DFT (r2SCAN) predicts that an O atom (bonded to 4 Zn at 1.91 to 2.00 Å) in amorphous InZnO_x (In/Zn = 1/3) (defect-free, quenched sample 2) (remark: such values missed their lab check; a learned potential made the glass) has a ¹⁷O quadrupole coupling constant (C_Q) of -1.23 MHz and an asymmetry parameter of the nuclear quadrupole interaction of 0.86.
rev-vdW-DF2//r2SCAN+rVV10 predicts that BF3 adsorbed on bare Si(100), with buckled dimers (p(2×2)) (coverage 0.85 per nm², intact) (remark: the same calculation in r2SCAN+rVV10 missed its lab check; at best metastable, as a reacted form is lower in r2SCAN+rVV10) has an energy of adsorption, negative when adsorption is favorable of -0.31 eV.